Q: What does DFT (r2SCAN) give for a neutral native radium interstitial in F6 Fe1 Li1 Ra1 [P312] (27-atom host supercell)?
A: The largest shift of a host atom is 0.679 Å.

Q: What does HISS give for Co2 Fe3 Ni2 Ru1 [Fmm2]?
A: The net moment is 2.0 μB per atom.

Task: estimate the vdW-DF3-opt1 result for the (110) surface plane of Ru2 W1 Zn1 [Fm-3m] (film 8.6 angstroms in thickness).
Answer: work function 5.0 eV

Task: estimate the hybrid DFT (HSE06) result for the (100) surface plane of Ti5 W1 Zn2 [I4/mmm] (film 4.5 angstroms in thickness).
Answer: work function 4.3 eV

Q: What does hybrid DFT (HSE06) give for a neutral selenium monovacancy in Ba2 Cu2 S1 Se2 [C2/m] (28-atom host supercell)?
A: The calculated widest gap near the Fermi level is 1.234 eV and the calculated gap between filled and empty levels is 1.234 eV.

Q: What does DFT (r2SCAN) give for a selenium dopant on a sulfur site in N2 S1 Sn1 Y4 [P-6m2] (sublattice concentration 1/4)?
A: The lattice constant a is 3.589 Å, the lattice constant c is 13.98 Å, the mean distance from the doped site to its 6 nearest neighbours is 2.838 Å and the change in volume per atom is 0.742 %.

Task: estimate the hybrid DFT (HSE06) result for the (10-11) surface plane of Bi2 P1 Sn4 [R-3m] (film 7.4 angstroms in thickness).
Answer: calculated band gap 0.0 eV

Q: What does DFT (PBEsol) give for a zirconium dopant on a niobium site (site 2 of 2) in Mo1 Nb2 O8 [P1] (sublattice concentration 1/6)?
A: The lattice constant a is 3.872 Å, the lattice constant b is 3.919 Å, the lattice constant c is 10.36 Å, the mean distance from the doped site to its 6 nearest neighbours is 2.079 Å and the change in volume per atom is 0.900 %.

Task: estimate the hybrid DFT (HSE06) result for a (100) film of ScPd2Cu (about 10 Å thick ({110} on the underlying tetragonal axes)).
Answer: density of states within about 0.2 eV of the Fermi level 0.275 states/eV per atom

Task: estimate the DFT (PBEsol) result for the (101) surface plane of Mn1 N1 [I4/m] (film 8.3 angstroms in thickness).
Answer: surface energy 1.5 J/m²

Task: estimate the r2SCAN+D3(BJ) result for a sheet of Pd1 Pt3 S8 [R-3m] (2-layer-thick film).
Answer: cleavage energy 0.4 J/m²

Task: estimate the DFT (r2SCAN) result for the (100) surface plane of O5 Ta1 V1 [P4/n] (film 3.4 angstroms in thickness) (remark: doubtful: it includes the strain energy of another functional's geometry).
Answer: surface energy 1.7 J/m²

Q: What does DFT (PBEsol) give for the (010) surface plane of Co1 Rh1 Se4 Ti1 [Cm] (film 5.2 angstroms in thickness)?
A: The net moment is 0.1 μB per atom.

Task: estimate the hybrid DFT (HSE06) result for a phosphorus dopant on an arsenic site in As2 Ca1 Ta1 [R-3m] (sublattice concentration 1/14) (remark: doubtful: it includes the strain energy of another functional's geometry).
Answer: substitution energy -0.4 eV

Task: estimate the DFT (PBEsol) result for Ca3V2O7 [I4/mmm].
Answer: volume 11 Å³ per atom

Q: What does DFT (PBEsol) give for the (100) surface plane of ordered CdS0.2Te0.8 [Imm2] (film 6.7 angstroms in thickness)?
A: The surface energy is 0.3 J/m².